CsUTaO6 (Imma) by DFT (r2SCAN) → principal component of the electric field gradient at the tantalum site -18.2 ×10²¹ V/m², tantalum electric field gradient (EFG) asymmetry parameter 0.06, Ta quadrupolar coupling constant CQ (absolute value) 1396 MHz, highest NQR transition frequency for Ta 299 MHz